[PBE] cubic CoTi2 [Fm-3m, No. 225]: DOS near E_F (about ±0.2 eV) = 1.008 states/eV per atom, ⟨v_F⟩ = 2.812 10⁵ m/s
[PBEsol] hexagonal VTaCO [P-6m2, No. 187]: DOS near E_F (about ±0.2 eV) = 0.662 states/eV per atom, ⟨v_F⟩ = 3.129 10⁵ m/s
[PBE] trigonal ruthenium monoaluminide (RuAl) [P3m1, No. 156]: DOS near E_F (about ±0.2 eV) = 0.615 states/eV per atom, ⟨v_F⟩ = 3.548 10⁵ m/s
[PBE] tetragonal MoTaW2 [P4mm, No. 99]: DOS near E_F (about ±0.2 eV) = 0.421 states/eV per atom, ⟨v_F⟩ = 7.508 10⁵ m/s
[PBEsol] cubic Laves phase CaNi2: DOS near E_F (about ±0.2 eV) = 0.887 states/eV per atom, G_VRH = 47.31 GPa, E_Hill = 123.2 GPa, second-order elastic constant C11 = 155.1 GPa, second-order elastic constant C12 = 78.27 GPa, second-order elastic constant C44 = 54.36 GPa
[PBEsol] tetragonal chromium monoboride [I41/amd, No. 141]: DOS near E_F (about ±0.2 eV) = 0.526 states/eV per atom, G_VRH = 244.3 GPa, E_Hill = 585.1 GPa, second-order elastic constant C11 = 593.9 GPa, second-order elastic constant C12 = 199.2 GPa, second-order elastic constant C13 = 161.5 GPa
[LDA] cubic NbRu2Al [Fm-3m, No. 225], at a pressure of 6 GPa: DOS near E_F (about ±0.2 eV) = 0.094 states/eV per atom
[r2SCAN+rVV10+SOC] hexagonal Pd2AgSn [P-6m2, No. 187]: DOS near E_F (about ±0.2 eV) = 0.340 states/eV per atom, ⟨v_F⟩ = 7.000 10⁵ m/s